Simulation summary

1. V_O with added H near the a-ZrO2/a-Al2O3 interface, 0.6 angstroms inside the ZrO2 (amorphous) from interface 1: r2SCAN (remark: one site in one model; a lower structure may be missing; the passivant doesn't stay bonded at the defect; a nearby site is lower; a lower state of another sort isn't counted; includes a wider rearrangement of the stack; its depth differs with its charge; not checked against measurements) hydrogen binding energy with respect to interstitial H 5.8 Å into amorphous ZrO2 (positive = bound), Fermi level at the valence-band maximum of amorphous ZrO2 -0.80 eV, H dissociation energy to interstitial H 5.8 Å into a-ZrO2, EF at mid-gap of a-ZrO2 -0.80 eV